Simulation summary

We ran GGA-PBEsol on boron substituting for carbon (B_C) (site 7 of 7) in tetragonal Hf2Ta4NbC7 (I4mm, No. 107) (x_B = 7.14%) and found that its near-Fermi-level density of states (DOS, window half-width ≈ 0.4 eV) is 0.288 states/eV per atom.
We ran optB86b-vdW+U on monoclinic Ti6C3SO (C2, No. 5) and found that its near-Fermi-level density of states (DOS, window half-width ≈ 0.4 eV) is 0.435 states/eV per atom.
We ran optPBE-vdW on the neutral gold vacancy (V_Au) (5-fold site) in tetragonal Y2PdAu3Ga4 (P-4m2, No. 115) (30-atom simulation cell) and found that its near-Fermi-level density of states (DOS, window half-width ≈ 0.4 eV) is 0.515 states/eV per atom.
When tantalum substituting for vanadium (Ta_V) in L10 VIr (P4/mmm, No. 123) (sublattice concentration 1/16) is calculated with GGA-PBEsol, the near-Fermi-level density of states (DOS, window half-width ≈ 0.4 eV) is 1.026 states/eV per atom.
When the neutral ruthenium vacancy (V_Ru) in tetragonal YRu2GeP (I4mm, No. 107) (25-atom simulation cell) is calculated with MGGAC, the near-Fermi-level density of states (DOS, window half-width ≈ 0.4 eV) is 0.413 states/eV per atom.
When Au substituting for Mg (14-fold site) in Mg3Ag4Al (I4/mmm) (16.7% Au) is calculated with GGA-PBEsol, the near-Fermi-level density of states (DOS, window half-width ≈ 0.4 eV) is 0.268 states/eV per atom.
We ran r²SCAN on the neutral sulfur vacancy (Vac_S) (next to 2 Re and 1 V) in orthorhombic V2ReMoS8 (Pmm2, No. 25) (24-atom simulation cell) and found that its near-Fermi-level density of states (DOS, window half-width ≈ 0.4 eV) is 0.370 states/eV per atom.
We ran r²SCAN on a neutral Si vacancy in BaAu2GaSi (P4/nmm) (30-atom cell) and found that its near-Fermi-level density of states (DOS, window half-width ≈ 0.4 eV) is 0.417 states/eV per atom.
When neutral zinc on the tin site (Zn_Sn) (site 1 of 3) in tetragonal Ca2AgZn3Sn4 (P-4m2, No. 115) (30-atom simulation cell) is calculated with r²SCAN, the near-Fermi-level density of states (DOS, window half-width ≈ 0.4 eV) is 0.275 states/eV per atom.
We ran r²SCAN+SOC on selenium substituting for tellurium (Se_Te) (site 1 of 2) in monoclinic Y4SnPTe2 (P2/m, No. 10) (sublattice concentration 1/8) and found that its near-Fermi-level density of states (DOS, window half-width ≈ 0.4 eV) is 0.290 states/eV per atom.
We ran GGA-PBEsol on neutral nickel on the titanium site (Ni_Ti) in cubic TiPdNiGa (F-43m, No. 216) (32-atom simulation cell) and found that its near-Fermi-level density of states (DOS, window half-width ≈ 0.4 eV) is 0.797 states/eV per atom.
We ran HSE on rhombohedral Ti7Sn4 (R-3m, No. 166) and found that its near-Fermi-level density of states (DOS, window half-width ≈ 0.4 eV) is 0.683 states/eV per atom.
When the neutral silver vacancy (V_Ag) (site 2 of 2) in orthorhombic PdAg2 (Pnma, No. 62) (36-atom simulation cell) is calculated with HSE, the near-Fermi-level density of states (DOS, window half-width ≈ 0.4 eV) is 0.259 states/eV per atom.
We ran GGA-PBEsol on silver substituting for platinum (Ag_Pt) in tetragonal PtNi3CuAl3 (P4mm, No. 99) (sublattice concentration 1/4) and found that its near-Fermi-level density of states (DOS, window half-width ≈ 0.4 eV) is 0.417 states/eV per atom.
We ran OFR2 on a neutral Sn vacancy (4-fold site) in Au2Sn3 (P63/mmc) (40-atom cell) and found that its near-Fermi-level density of states (DOS, window half-width ≈ 0.4 eV) is 0.413 states/eV per atom.
When Br substituting for S (site 2 of 3) in MgHf4S8 (C2/m) (1 in 16) is calculated with OFR2, the near-Fermi-level density of states (DOS, window half-width ≈ 0.4 eV) is 0.362 states/eV per atom.
When silver substituting for copper (Ag_Cu) in orthorhombic AuCu2Zn (Pmmm, No. 47) (sublattice concentration 1/16) is calculated with GGA-PBEsol, the near-Fermi-level density of states (DOS, window half-width ≈ 0.4 eV) is 0.285 states/eV per atom.
When zinc substituting for nickel (Zn_Ni) in hexagonal ScNi2Al3 (P63/mmc, No. 194) (sublattice concentration 1/16) is calculated with GGA-PBEsol, the near-Fermi-level density of states (DOS, window half-width ≈ 0.4 eV) is 0.424 states/eV per atom.
When tetragonal Y3Pd12Ag (P4/mmm, No. 123) is calculated with MS-B86bl, the near-Fermi-level density of states (DOS, window half-width ≈ 0.4 eV) is 0.732 states/eV per atom.
We ran GGA-PBEsol on boron substituting for carbon (B_C) in tetragonal Ge6Si3C (I-4m2, No. 119) (sublattice concentration 1/5) and found that its near-Fermi-level density of states (DOS, window half-width ≈ 0.4 eV) is 0.107 states/eV per atom.
We ran GGA-PBEsol on gallium substituting for aluminum (Ga_Al) in hexagonal HfTiPd4Al2 (P-6m2, No. 187) (sublattice concentration 1/8) and found that its near-Fermi-level density of states (DOS, window half-width ≈ 0.4 eV) is 0.602 states/eV per atom.
When Pd2Au2Al (I4/mmm) is calculated with HSE, the near-Fermi-level density of states (DOS, window half-width ≈ 0.4 eV) is 0.251 states/eV per atom.
We ran MS0 on TiAl3-type Pd3In (I4/mmm, No. 139) (remark: doubtful: the average over energy may be far from the value at the Fermi level itself, and can even change the other way) and found that its near-Fermi-level density of states (DOS, window half-width ≈ 0.4 eV) is 0.643 states/eV per atom.
When the neutral iridium vacancy (V_Ir) (site 1 of 2) in tetragonal Y5Ir4Pd (P4/mmm, No. 123) (40-atom simulation cell) is calculated with GGA-PBEsol, the near-Fermi-level density of states (DOS, window half-width ≈ 0.4 eV) is 0.528 states/eV per atom.